Calculated properties

When ZrNiAl5 in P4/mmm, no. 123 is calculated with DFT-r2SCAN, the E_f is -0.51 eV per atom.

When Tl3(BH4)Br2 in P3m1, no. 156 is calculated with r2SCAN+rVV10, the E_f is -0.41 eV per atom.

We ran r2SCAN+D4 on H3IO3·H2O in P21 and found that its E_f is -0.78 eV per atom.

We ran DFT-r2SCAN on CuInSi2As4 in I-42m, no. 121 and found that its E_f is -0.13 eV per atom.